First-principles data

## CSe2 (space group Pa-3), under 1.5 GPa pressure
vdW-DF2 results
remark: without LO-TO splitting
highest Γ-point phonon frequency: 1212 1/cm

## Hf3SnSe7Te (space group P3m1), +0.8% biaxial strain in the (0001) plane
DFT (LDA) results
remark: doubtful: the average over energy may be far from the value at the Fermi level itself, and can even change the other way
near-Fermi-level density of states (DOS, window half-width ≈ 0.4 eV): 0.174 states/eV per atom

## LuScCu2O2Se2 (space group P4mm)
DFT-PBEsol results
remark: doubtful
me*: 0.22 m₀

## Co4Fe3Pd (space group P-6m2)
DFT-PBEsol results
ρ: 9.347 g/cc
mean distance to the closest neighbouring atom: 2.481 Å
lattice parameter a: 5.057 Å
lattice parameter c: 4.088 Å
average distance from the Fe site to its 12 nearest neighbors: 2.515 Å

## CrAs2Se6 (space group R3)
r2SCAN+rVV10 results
ρ: 4.870 g/cc
mean distance to the closest neighbouring atom: 2.363 Å
lattice parameter a: 6.290 Å
lattice parameter c: 20.17 Å
average distance from the As site to its 4 nearest neighbors: 2.361 Å

## Y3Rh2PtIn3 (space group P-62m)
PET-OMat-S (machine-learned potential) results
volume: 21.7 Å3/atom

## PdNiSb4 (space group P4/mmm)
DFT (LDA) results
near-Fermi-level density of states (DOS, window half-width ≈ 0.2 eV): 0.337 states/eV per atom

## SrCrO2 (space group P4/mmm), ε_biax = +2% in the (100) plane
PBE0 results
total magnetic moment per atom: 0.00 μ_B/atom

## Sb2S3, free-standing 2D crystal, -0.8% uniaxial strain along the shortest lattice vector
DFT (LDA) results
electron affinity: 4.35 eV

## Ag2GeS3 (space group Cc)
DFT (LDA) results
reciprocal of the direction-averaged inverse hole effective mass: 0.226 m₀

## WPt4SSe9 (space group P3m1)
rev-vdW-DF2 results
volume: 20.9 Å3/atom

## CeSi2 (space group I41/amd)
DFT-r2SCAN results
near-Fermi-level density of states (DOS, window half-width ≈ 0.2 eV): 1.498 states/eV per atom